Calculations on an In atom (bonded to 6 O at 2.15 to 2.31 Å) in a-InGaZnO4 model prepared by cooling at 3 K/ps (pristine structure from quench run 1) with DFT-r2SCAN (remark: such values missed their lab check, which had only other elements; a learned potential made the glass; the sign means little, as η is near 1) yield a quadrupole coupling C_Q of ¹¹⁵In of -183 MHz and a field-gradient asymmetry η of 0.94.